Cu2CdGeTe3Se in Cm, (001) surface
functional: band alignment (HSE06, as a correction to r²SCAN+rVV10)
HER driving force of conduction-band electrons at pH 7 from HSE06: -0.13 eV
E(O₂/H₂O) − E_V (HSE06, pH 7): -0.32 eV
lower of the HER and OER driving forces at pH 7 for the most stable facet (HSE06): -0.32 eV

Ba3AlO3NH2 in #62
functional: r²SCAN+rVV10
calculated density: 5.18 g/cm³
E_compound − E_competing phases: 38 meV atom⁻¹
cohesive energy E_c: 4.96 eV per atom